Computed values

compound  space group  theory  m_e* [m₀]
SrV4O8  C2/m, no. 12  r2SCAN+U  3.80
Rb3YNb2O8  P-3m1, no. 164  r2SCAN  1.10